Calculated properties

Compound  Functional  Shortest C–Ir bond length between adsorbate and surface [Å]  Intra-adsorbate C–C bond length [Å]  Maximum C-H bond length within the adsorbate [Å]
CHCHCHC adsorbate on Ir(211)  rev-vdW-DF2  1.99  1.43  1.10